[diffusion Monte Carlo on cohesion (with LDA's fixed nodes, against r2SCAN+rVV10)] As2Ba5O2 (Ima2, orthorhombic): DMC correction to E_coh = -0.35 eV/atom